Computed values

According to transition-state theory on ωB97M-V//r²SCAN+rVV10, the etch step *OH + *OH → *O + H2O(g) (H2O forming from OH and a neighbouring OH; once the site has reacted with 2 HF) on bare tetragonal SrTiO3(001), SrO-ended (1.21 nm² cell) (remark: not checked against measurements; the initial surface may have a lower form; the products lie above the transition state) has a log10[k(25 °C)/s⁻¹] for crossing the barrier of -0.9, a log10[k(250 °C)/s⁻¹] for crossing the barrier of 5.7 and a log10[k(600 °C)/s⁻¹] for crossing the barrier of 9.2.
At the transition-state theory on r²SCAN+rVV10 level, the reaction O-AlCl2* + H2O → O-AlCl(OH)* + HCl (co-reactant's ligand exchange; following O-H* + AlCl3 → O-AlCl2* + HCl; the grafted Al is bonded to one O and one OH of the surface) on amorphous InGaZnO₄ with a surface OH concentration of 6.9 per nm² (slab model with a 1.16 nm² lateral cell) (remark: this method missed its lab check on barriers; a higher saddle may lie on the way; one patch of a glass that a learned potential made; the barrier may be largely the molecule's release from another site; the products lie above the transition state) shows a log₁₀ of the first-order rate constant for reaction from the adsorbed state, in s⁻¹, at 400 °C of 6.2.